H interstitial in amorphous Ga-Zn-O (Ga:Zn = 5:1), charge +1, as a hydroxyl whose O is bonded to Ga at 1.84 Å, Ga at 1.95 Å, with the next O 1.92 Å from H by r2SCAN (remark: a learned potential made the glass; this method's wavenumbers just missed their lab check) → harmonic ν(O-H) 3517 cm^-1, O–H bond distance 0.977 Å, Bader charge on H 0.62 e
interstitial H in amorphous In-Ga-Zn oxide (In:Ga:Zn = 2:1:1), charge +1, as a hydroxyl whose O is bonded to Zn at 2.08 Å, In at 2.17 Å, Zn at 2.21 Å, with the next O 2.41 Å from H by r2SCAN (remark: a learned potential made the glass; this method's wavenumbers just missed their lab check) → harmonic ν(O-H) 3641 cm^-1, O–H bond distance 0.972 Å, Bader charge on H 0.58 e
H interstitial in 1:3:6 (In:Ga:Zn) amorphous In-Ga-Zn oxide, charge +1, as a hydroxyl whose O is bonded to Zn at 2.05 Å, Zn at 2.06 Å, Zn at 2.09 Å, with the next O 1.66 Å from H by r2SCAN (remark: a learned potential made the glass; this method's wavenumbers just missed their lab check) → harmonic ν(O-H) 2940 cm^-1, O–H bond distance 1.005 Å, Bader charge on H 0.62 e
interstitial H in a-InGaZnO4 at a reduced density of 4.75 g/cm³, charge -1, as a hydroxyl whose O is bonded to In at 2.08 Å, In at 2.18 Å, with the next O 1.97 Å from H by r2SCAN (remark: a learned potential made the glass; this method's wavenumbers just missed their lab check) → harmonic ν(O-H) 3494 cm^-1, O–H bond distance 0.977 Å, Bader charge on H 0.61 e
H interstitial in 10:1:1 (In:Ga:Zn) amorphous In-Ga-Zn oxide, charge -1, as a hydroxyl whose O is bonded to In at 2.15 Å, In at 2.27 Å, In at 2.48 Å, with the next O 2.3 Å from H by r2SCAN (remark: a learned potential made the glass; this method's wavenumbers just missed their lab check) → harmonic ν(O-H) 3680 cm^-1, O–H bond distance 0.969 Å, Bader charge on H 0.57 e
interstitial H in amorphous In-Ga-Zn oxide (In:Ga:Zn = 1:2:1), charge +1, as a hydroxyl whose O is bonded to Ga at 1.99 Å, Zn at 2.25 Å, In at 2.28 Å, with the next O 1.59 Å from H by r2SCAN (remark: a learned potential made the glass; this method's wavenumbers just missed their lab check) → harmonic ν(O-H) 2922 cm^-1, O–H bond distance 1.003 Å, Bader charge on H 0.62 e
H interstitial in amorphous In-Ga-O (In:Ga = 2:1), charge -1, as a hydroxyl whose O is bonded to Ga at 1.94 Å, In at 2.26 Å, In at 2.50 Å, with the next O 1.9 Å from H by r2SCAN (remark: a learned potential made the glass; this method's wavenumbers just missed their lab check) → harmonic ν(O-H) 3374 cm^-1, O–H bond distance 0.983 Å, Bader charge on H 0.61 e
H interstitial in 3:1:1 (In:Ga:Zn) amorphous In-Ga-Zn oxide, charge -1, as a hydroxyl whose O is bonded to In at 2.10 Å, Zn at 2.24 Å, In at 2.28 Å, with the next O 2.01 Å from H by r2SCAN (remark: a learned potential made the glass; this method's wavenumbers just missed their lab check) → harmonic ν(O-H) 3546 cm^-1, O–H bond distance 0.975 Å, Bader charge on H 0.59 e
H interstitial in 2:3:1 (In:Ga:Zn) amorphous In-Ga-Zn oxide, charge +1, as a hydroxyl whose O is bonded to Ga at 1.91 Å, In at 2.25 Å, Zn at 2.45 Å, with the next O 1.8 Å from H by r2SCAN (remark: a learned potential made the glass; this method's wavenumbers just missed their lab check) → harmonic ν(O-H) 3368 cm^-1, O–H bond distance 0.982 Å, Bader charge on H 0.61 e
interstitial H in amorphous In-Zn oxide (In:Zn = 1:3), charge +1, as a hydroxyl whose O is bonded to In at 2.10 Å, In at 2.20 Å, In at 2.32 Å, with the next O 1.92 Å from H by r2SCAN (remark: a learned potential made the glass; this method's wavenumbers just missed their lab check) → harmonic ν(O-H) 3562 cm^-1, O–H bond distance 0.973 Å, Bader charge on H 0.58 e
interstitial H in amorphous In-Ga-Zn oxide (In:Ga:Zn = 2:2:1), charge -1, as a hydroxyl whose O is bonded to In at 2.20 Å, In at 2.32 Å, In at 2.33 Å, with the next O 1.49 Å from H by r2SCAN (remark: a learned potential made the glass; this method's wavenumbers just missed their lab check) → harmonic ν(O-H) 2627 cm^-1, O–H bond distance 1.021 Å, Bader charge on H 0.63 e
H interstitial in amorphous Ga-Zn-O (Ga:Zn = 1:1), charge +1, as a hydroxyl whose O is bonded to Ga at 1.88 Å, Zn at 2.07 Å, Zn at 2.27 Å, with the next O 1.71 Å from H by r2SCAN (remark: a learned potential made the glass; this method's wavenumbers just missed their lab check) → harmonic ν(O-H) 3042 cm^-1, O–H bond distance 1.001 Å, Bader charge on H 0.61 e